DFT (r2SCAN) predicts that ZnAsInS4 in Imma (remark: doubtful) has a conduction-band effective mass of 0.27 m_0. DFT-PBEsol predicts that Ga2AlPAs2 in Cm has a conduction-band effective mass of 0.09 m_0. hybrid DFT (HSE06) gives Ag$_{2}$TlGaSSe$_{3}$ in P1 a conduction-band effective mass of 0.09 m_0. DFT-PBEsol predicts that AlFeB$_{2}$O$_{6}$ in R-3 (remark: not the ground state; doubtful) has a conduction-band effective mass of 6.39 m_0. DFT (LDA) gives Sr$_{2}$BN$_{2}$Cl in R-3m a conduction-band effective mass of 0.40 m_0. DFT (r2SCAN) predicts that Cd3SSeTe in Imm2, #44 has a conduction-band effective mass of 0.10 m_0. rVV10 gives ordered SiSe$_{0.5}$S$_{1.5}$ in P-3m1 a conduction-band effective mass of 0.38 m_0. DFT (r2SCAN) predicts that Sr$_{2}$MnZnO$_{2}$Te$_{2}$ in Cm has a conduction-band effective mass of 1.25 m_0. DFT (r2SCAN) gives Au2CdGeS3Se in Cm a conduction-band effective mass of 0.37 m_0. DFT (r2SCAN) gives Na$_{2}$LiRhH$_{6}$ in P-3m1 a conduction-band effective mass of 0.56 m_0. DFT (LDA) predicts that Na$_{2}$TiTeO$_{6}$ in Fm-3m has a conduction-band effective mass of 0.45 m_0. PBEsol+D3 gives Mg3CdZn4Te8 in P3m1 a conduction-band effective mass of 0.11 m_0. optB88-vdW gives IrBiTe in Pca21 a conduction-band effective mass of 2.78 m_0. DFT (LDA) gives Hg$_{3}$MoN$_{4}$ in Pmn2$_{1}$ a conduction-band effective mass of 1.25 m_0. rMGGAC gives KPbIrH6 in P3m1 a conduction-band effective mass of 0.74 m_0. DFT-PBEsol predicts that hexagonal K$_{3}$Sb has a conduction-band effective mass of 0.11 m_0.